Ru(0001) with one hcp-bound O atom per four top-layer Ru atoms (2×2 periodicity), Si atom (in SiH; bonded to H, and to O and 2 Ru of the surface) of reacted SiH3 (split into SiH2 (on O and Ru) and H (on Ru)), adsorption density 0.99 nm⁻² by RPBE ΔSCF on r2SCAN+rVV10 geometries (remark: not checked against measurements; other products may be lower) -> core-level Si 2p3/2 binding-energy shift (relative to Si bonded to 4 H in gaseous SiH4, after adding the adsorbate-free surface's work function) -2.32 eV